Calculated properties

formula; case; functional; remark; result
O vacancy with 2 H atoms added near the interface between HfO2 and Si(001); 2.7 Å into the amorphous HfO2 from interface 1, the upper (001) face of silicon against HfO2; HISS; "one site in one model; the same calculation in HSE06 missed its lab check"; transition level above valence band of Si (+2/0) 1.17 eV
As_Si point defect near the Si4O5N2/Si(001) interface; a-Si4O5N2 side, 1.6 Å from interface 2, local coordination 1 N + 3 O; TASK; "one site in one model; includes a wider rearrangement of the stack; not converged with the cell's size; the same calculation in HSE06 missed its lab check"; transition level above valence band of Si (+1/0) 0.37 eV
interstitial O atom near the interface of a SiO2 layer on Si(110); site in a-SiO2 at 4.8 Å from interface no. 1, coordinated by 2 Si in the 0 state and by 2 Si in the -2 state; HISS; "one site in one model; one charge is only metastable; the defect moves or rebonds away from this site; not converged with the cell's size; its depth differs with its charge; the same calculation in HSE06 missed its lab check"; transition level above valence band of Si (-1/-2) -0.52 eV
interstitial O atom near the interface of an Al2O3 layer on Si(001); 0.5 Å into the amorphous Al2O3 from interface 2, the lower (001) face of Si against Al2O3, bonded to 2 Si at charge 0, bonded to 3 Al at charge -2; HISS; "one site in one model; includes a wider rearrangement of the stack; the defect moves or rebonds away from this site; not converged with the cell's size; its depth differs with its charge; the same calculation in HSE06 missed its lab check"; transition level above valence band of Si (0/-2) 0.84 eV
Si monovacancy near the interface between HfSiO4 and Si(001); in Si, d = 8.6 Å from interface 1 (top Si(001) face/HfSiO4), site CN = 4 (Si); DFT (r2SCAN); "one site in one model; one charge is only metastable; a nearby site is lower; a lower state of another sort isn't counted; the same calculation in HSE06 missed its lab check"; transition level above valence band of Si (+2/+1) -0.40 eV
Si monovacancy near the interface between Si2N2O and Si(001); in the silicon, 3.5 Å away from interface 1; DFT (r2SCAN); "one site in one model; one charge is only metastable; a broken-symmetry spin state; the same calculation in HSE06 missed its lab check"; transition level above valence band of Si (+1/0) -0.12 eV
near-interface N vacancy in Si3N4/Si(001); depth in a-Si3N4 = 0.3 Å, relative to interface 1; HISS; "one site in one model; a nearby site is lower; a lower state of another sort isn't counted; the carrier is trapped on other atoms nearby; the defect moves or rebonds away from this site; the same calculation in HSE06 missed its lab check"; transition level above valence band of Si (+1/0) 0.10 eV
an O vacancy near the interface of Hf0.5Zr0.5O2/SiO2 on Si(001); 0.6 Å into the amorphous SiO2 from interface 2, the first interface of SiO2 with Hf0.5Zr0.5O2, at a site bonded to 2 Si; DFT (r2SCAN); "one site in one model; one charge is only metastable; the carrier is trapped on other atoms nearby; not converged with the cell's size; the same calculation in HSE06 missed its lab check"; transition level above valence band of Si (+1/0) -1.84 eV